Simulation summary

compound	symmetry	system	functional	bulk modulus B [GPa]	measured
B2 W0.5Mo0.5	-	-	DFT-LDA	313	-
ordered InGa0.5Al0.5Se3	#8	-	MACE-MPA-0 (machine-learned potential)	46	-
PbSnCl6	#146	-	PET-OMat-S+D3(BJ) (machine-learned potential)	12	-
Au2AgSn	#38	-	MACE-MPA-0 (machine-learned potential)	80	-
Sn3N4	#159	-	PET-OMat-S (machine-learned potential)	122	Sn3N4 (γ, spinel, Fd-3m): bulk modulus = 149 GPa (equation of state)
A15 Nb3Si	#223	-	DFT (PBE)	182	-
HfMoN2	#164	P-3m1 order with 8% unlike pairs	PET-OMat-S (machine-learned potential)	273	-
OsMnCoSi	F-43m	-	MACE-MPA-0 (machine-learned potential)	219	-
Zr3N4	Fd-3m	-	MACE-MPA-0 (machine-learned potential)	176	Zr3N4 (cubic (c-Zr3N4), I-43d): bulk modulus = 219 GPa
CdZnSn2O6	R3	-	DFT (PBE)	128	-
PdCoPt3Ni3	#115	-	SevenNet-l3i5 (machine-learned potential)	247	-
NiPd	#187	-	EAM (force field)	152	-
Cu6PdSn	#123	-	SevenNet-l3i5 (machine-learned potential)	134	-
VSi	#225	-	DFT (r2SCAN)	146	-
CSi7	#6	-	GFN1-xTB (tight binding)	93	-
CrNbC2	R-3m	-	SevenNet-0 (machine-learned potential)	248	-